BaHgO2 (space group No. 166), (11-20) slab, 8.4 Å film
functional: DFT (PBE)
average nearest-neighbor distance ⟨d_NN⟩: 2.128 Å
z_max − z_min of the slab's atomic positions: 5.945 Å
minimum interatomic distance: 1.969 Å

TiAl2 (space group No. 65), (100) slab, 9.8 Å film
functional: DFT (PBE)
average nearest-neighbor distance ⟨d_NN⟩: 2.749 Å
z_max − z_min of the slab's atomic positions: 8.068 Å
minimum interatomic distance: 2.725 Å

InGa4As5 (space group No. 82), (100) slab, 18.2 Å film
functional: DFT (PBEsol)
average nearest-neighbor distance ⟨d_NN⟩: 2.498 Å
z_max − z_min of the slab's atomic positions: 17.26 Å
minimum interatomic distance: 2.435 Å

beta-NaS (space group No. 194), (11-20) slab, 4.5 Å film
functional: DFT (PBE)
average nearest-neighbor distance ⟨d_NN⟩: 2.440 Å
z_max − z_min of the slab's atomic positions: 2.417 Å
minimum interatomic distance: 2.156 Å